Computed values

We ran DFT (PBEsol) on a nitrogen dopant on a sulfur site in a sheet of GeS (x_N = 11.1%) (remark: doubtful: a missing or small moment may come from starting with too little spin, or none) and found that its workfunction is 5.87 eV. We ran HSE06 hybrid DFT on a nitrogen dopant on an oxygen site (1-fold site) in SrCaS<sub>2</sub>O<sub>8</sub> [P-3m1] (sublattice concentration 1/24) (remark: doubtful: it includes the strain energy of another functional's geometry) and found that its substitutional energy is 5.37 eV. We ran DFT (PBEsol) on the (001) surface of NiAu8 [I4/mmm] (8.0 Å film) (remark: doubtful) and found that its average DOS within approximately ±0.2 eV of the Fermi level is 0.393 states/eV per atom. We ran optB86b-vdW on a free-standing 2D crystal of Mo<sub>3</sub>S<sub>2</sub>SeTe<sub>3</sub> [Cm] (2L) (remark: doubtful) and found that its VBM depth below vacuum is 5.49 eV. When a neutral O vacancy in LaIrSbO6 [P312] (27-atom cell) is calculated with DFT (PBEsol), the average DOS within approximately ±0.4 eV of the Fermi level is 0.467 states/eV per atom, the spin polarization near the Fermi level is -36.95 %, the M<sub>tot</sub> per cell is 2.991 μB and the largest single-site spin moment (m<sub>max</sub>) is 0.514 μB. We ran r2SCAN meta-GGA on a neutral yttrium vacancy defect (next to 3 S and 3 Se) in Y<sub>8</sub>PSe<sub>4</sub>S<sub>3</sub> [R-3m] (32-atom supercell, elemental reference states) and found that its E<sub>form</sub> is 1.08 eV. When Ni3B [I-4] is calculated with SevenNet-0 (machine-learned potential), the compression modulus is 228 GPa. When Fe<sub>3</sub>Pt<sub>4</sub>Ni<sub>2</sub> (100) [C2/m] (t<sub>film</sub> = 7.8 Å) is calculated with EAM (force field), the surface energy γ is 2.59 J/m^2.